Calculated properties

At the DFT (r2SCAN) level, Ga2YLa (space group P4/mmm) shows an electric field gradient Vzz at Ga of 0.06 ×10²¹ V/m², a Ga-site field-gradient asymmetry parameter of 0.00, a size of the Ga NMR quadrupolar coupling CQ of 0.240 MHz and a highest pure quadrupole resonance frequency of gallium of 0.120 MHz. At the DFT (r2SCAN) level, Ga2La3Ge4 (space group C2/m) shows an electric field gradient Vzz at Ga of -3.53 ×10²¹ V/m², a Ga-site field-gradient asymmetry parameter of 0.13, a size of the Ga NMR quadrupolar coupling CQ of 14.6 MHz and a highest pure quadrupole resonance frequency of gallium of 7.31 MHz. At the r²SCAN+rVV10 level, In2CaTlBr5 (space group Cmc2_1) shows an electric field gradient Vzz at Tl of -10.4 ×10²¹ V/m², a Tl-site field-gradient asymmetry parameter of 0.30, an electric field gradient Vzz at Ca of -0.36 ×10²¹ V/m², a Ca-site field-gradient asymmetry parameter of 0.60, a size of the Ca NMR quadrupolar coupling CQ of 0.358 MHz and a highest pure quadrupole resonance frequency of calcium of 0.074 MHz. At the r²SCAN+rVV10 level, Sc2LiTe3 (space group Immm) shows an electric field gradient Vzz at Li of -0.03 ×10²¹ V/m², an electric field gradient Vzz at Sc of 0.65 ×10²¹ V/m², a Sc-site field-gradient asymmetry parameter of 0.82, a size of the Sc NMR quadrupolar coupling CQ of 3.46 MHz and a highest pure quadrupole resonance frequency of scandium of 0.688 MHz.